Computed values

LaRe3B2 in P6/mmm | r2SCAN | volumetric mass density 13.88 g/cm3 | formation energy with respect to competing phases 226 meV/atom | cohesive energy (E_coh) 6.56 eV/atom | D(EF) 0.78 per eV per atom
MoTcCl7 in P1 | r2SCAN+rVV10 | volumetric mass density 3.59 g/cm3 | formation energy with respect to competing phases 55 meV/atom | cohesive energy (E_coh) 3.51 eV/atom
vacancy-ordered double perovskite rubidium hexabromostannate(IV) in Fm-3m | r2SCAN+rVV10 | volumetric mass density 4.29 g/cm3 | formation energy with respect to competing phases -103 meV/atom | cohesive energy (E_coh) 2.94 eV/atom
Na2EuO3 in Cmmm | r2SCAN | volumetric mass density 4.68 g/cm3 | formation energy with respect to competing phases 35 meV/atom | cohesive energy (E_coh) 4.22 eV/atom | D(EF) 0.35 per eV per atom
Cs2PtP2 in Cmcm | r2SCAN | volumetric mass density 5.37 g/cm3 | formation energy with respect to competing phases -23 meV/atom | cohesive energy (E_coh) 3.45 eV/atom
KMn3AsS2 in Immm | r2SCAN | volumetric mass density 3.32 g/cm3 | formation energy with respect to competing phases 18 meV/atom | cohesive energy (E_coh) 3.73 eV/atom
Ba2SrInO in P4/mmm | PBEsol | volumetric mass density 5.40 g/cm3 | D(EF) 0.74 per eV per atom
Li2HgSb in P4/nmm | r2SCAN | volumetric mass density 6.77 g/cm3 | formation energy with respect to competing phases 163 meV/atom | cohesive energy (E_coh) 1.88 eV/atom | D(EF) 0.37 per eV per atom